PBEsol predicts that zincblende AlAs (uniaxial [110] strain of +3%) has a ΔE vs. the undeformed cell of 6.388 meV atom⁻¹ and a stress along the uniaxial loading direction (positive for tension) of 2.952 GPa.